First-principles data

Task: estimate the r2SCAN+rVV10 result for an inhibitor layer of ethanethiol (bound by EtSH → C2H5S* + ½ H2) on clean ruthenium (0001) surface (1.57 nm² supercell) (remark: this method missed its lab check on layers' densities and losses).
Answer: stepwise reaction energy per added molecule for a coverage increase from 4.4 to 5.1 molecules/nm² -1.74 eV, stepwise reaction energy per added molecule for a coverage increase from 5.1 to 5.7 molecules/nm² -1.35 eV, stepwise reaction energy per added molecule for a coverage increase from 5.7 to 6.3 molecules/nm² -1.10 eV and stepwise reaction energy per added molecule for a coverage increase from 6.3 to 7 molecules/nm² -0.41 eV

Q: What does rev-vdW-DF2//r2SCAN+rVV10 give for an inhibitor layer of butyltrihydroxysilane (bound by Si(nBu)(OH)3 → SiC4H11O3* + ½ H2) on clean copper (111) surface (1.48 nm² supercell) (remark: r2SCAN+rVV10 missed its lab check on layers' densities and losses)?
A: The stepwise reaction energy per added molecule for a coverage increase from 4 to 4.7 molecules/nm² is -1.24 eV, the stepwise reaction energy per added molecule for a coverage increase from 4.7 to 5.4 molecules/nm² is -0.71 eV and the stepwise reaction energy per added molecule for a coverage increase from 5.4 to 6.1 molecules/nm² is 3.33 eV.

Task: estimate the rev-vdW-DF2//r2SCAN+rVV10 result for an inhibitor layer of HCOOH (bound by HCOOH → CHO2* + ½ H2) on bare Mo(110) (1.54 nm² cell) (remark: r2SCAN+rVV10 missed its lab check on layers' densities and losses).
Answer: stepwise reaction energy per added molecule for a coverage increase from 5.2 to 6.5 molecules/nm² -1.92 eV

Q: What does BEEF-vdW on rev-vdW-DF2 geometries give for an ordered monolayer of the alcohol C12H26O (R-OH → RO* + ½ H2, R = dodecyl) on bare W(110) substrate (remark: not checked against measurements; a small difference, which magnifies errors)?
A: The differential reaction energy per molecule from 3.54 to 4.04 molecules/nm² (negative = favorable) is -1.9 eV and the differential reaction energy per molecule from 4.04 to 4.72 molecules/nm² (negative = favorable) is -1.8 eV.

Task: estimate the ωB97M-V//r2SCAN+rVV10 result for an inhibitor layer of butanethiol (bound by BuSH + OH* → C4H9S* + H2O) on amorphous SiO2 with 4.1 OH per nm² (1.45 nm² cell) (remark: r2SCAN+rVV10 missed its lab check on layers' densities and losses; one patch of a glass that a learned potential made; the full layer is unfavourable at 200 °C and 100 Pa; the slab has a lower form; this layer may not form).
Answer: stepwise reaction energy per added molecule for a coverage increase from 2.8 to 3.4 molecules/nm² 0.55 eV and stepwise reaction energy per added molecule for a coverage increase from 3.4 to 4.1 molecules/nm² 1.04 eV

Q: What does RPBE//r2SCAN+rVV10 give for an inhibitor layer of bis(dimethylamino)dimethylsilane (bound by SiMe2(NMe2)2 → SiC6H17N2* + ½ H2) on clean platinum (111) surface (1.67 nm² supercell) (remark: r2SCAN+rVV10 missed its lab check on layers' densities and losses; another form might fill its gaps)?
A: The stepwise reaction energy per added molecule for a coverage increase from 0.6 to 1.2 molecules/nm² is 1.82 eV and the stepwise reaction energy per added molecule for a coverage increase from 1.2 to 1.8 molecules/nm² is 2.07 eV.

Q: What does rev-vdW-DF2//r2SCAN+rVV10 give for an inhibitor layer of isopropanol (bound by iPrOH → C3H7O* + ½ H2) on bare TiN(100) surface (1.78 nm² supercell) (remark: r2SCAN+rVV10 missed its lab check on layers' densities and losses; its electronic state is in doubt)?
A: The stepwise reaction energy per added molecule for a coverage increase from 0 to 0.6 molecules/nm² is -1.26 eV, the stepwise reaction energy per added molecule for a coverage increase from 0.6 to 1.1 molecules/nm² is -1.37 eV, the stepwise reaction energy per added molecule for a coverage increase from 1.1 to 1.7 molecules/nm² is -1.39 eV, the stepwise reaction energy per added molecule for a coverage increase from 1.7 to 2.2 molecules/nm² is -1.43 eV, the stepwise reaction energy per added molecule for a coverage increase from 2.2 to 2.8 molecules/nm² is -1.43 eV and the stepwise reaction energy per added molecule for a coverage increase from 2.8 to 3.4 molecules/nm² is -1.41 eV.

Task: estimate the ωB97M-V//r2SCAN+rVV10 result for an inhibitor layer of pinacolborane (bound by HBpin + H* → BC6H12O2* + H2) on amorphous HfO$_{2}$ with 6.7 OH per 100 Å² of surface (1.19 nm² supercell) (remark: r2SCAN+rVV10 missed its lab check on layers' densities and losses; one patch of a glass that a learned potential made; sensitive to the site).
Answer: stepwise reaction energy per added molecule for a coverage increase from 0 to 0.8 molecules/nm² -1.90 eV, stepwise reaction energy per added molecule for a coverage increase from 0.8 to 1.7 molecules/nm² -1.62 eV and stepwise reaction energy per added molecule for a coverage increase from 1.7 to 2.5 molecules/nm² -1.54 eV